Computed values

NaGeO(AsO4) (Pna21) / DFT-r2SCAN / computed minimum direct band gap 3.29 eV
KCrSe (P4/nmm) / DFT-HSE06 / computed minimum direct band gap 0.42 eV
Li2Au4S3 (I-42m) / DFT-HSE06 / computed minimum direct band gap 2.20 eV
LiLuS2 (P-3m1) / DFT-HSE06 / computed minimum direct band gap 3.71 eV
CaLa2ZrO6 (Ibca) / DFT-HSE06 / computed minimum direct band gap 4.42 eV
CsZnAlSe3 (P2221) / DFT-HSE06 / computed minimum direct band gap 2.80 eV
TlAc2CuSe4 (Cmcm) / DFT-HSE06 / computed minimum direct band gap 2.14 eV
RbZn4GaAs4 (I-4m2) / DFT-HSE06 / computed minimum direct band gap 0.66 eV
Sr2Mn2SbAs3 (Imm2) / DFT-r2SCAN / computed minimum direct band gap 0.44 eV
CsLuZn3Se5 (R3m) / r2SCAN+rVV10 / computed minimum direct band gap 1.87 eV
Co4Sb2O7 (P3m1) / r2SCAN+U / computed minimum direct band gap 2.66 eV
chalcopyrite CuGaS2 / DFT-HSE06 / computed minimum direct band gap 2.15 eV / crystallographic density Dx 4.33 g/cm³ [observed: band gap 2.5 eV (chalcopyrite), density 4.35 g/cm³ (gallite, calculated from X-ray cell)]